Calculated properties

transition-state theory on r2SCAN+rVV10 (no better than guessing on published processes) run on Cu2O(100) model of Cu native oxide with 5.6 bridging OH nm⁻² compared with amorphous SiO2 with 4.1 OH nm⁻², initial uptake of dichlorobis(cyclopentadienyl)hafnium with no inhibitor, at 10 Pa precursor (remark: this method missed its lab check on sticking probabilities; first steps on ideal surfaces, not a film's selectivity; one patch of a glass that a learned potential made; the limits are for a further step that takes 1 s or no time; the reference surface relaxed to a lower form; the slab has a lower form; this approach missed its lab check on selectivity; uptake on SiO2 may be too low) finished: lower limit of log10 of the uptake rate on oxidised Cu over that on SiO2 (150 °C) = 0.0, upper limit of log10 of the uptake rate on oxidised Cu over that on SiO2 (150 °C) = 2.0